Computed values

Within r²SCAN + SOC, WMo3Se4S4 (P3m1) is found to have a spin splitting ΔE_VB of 470 meV.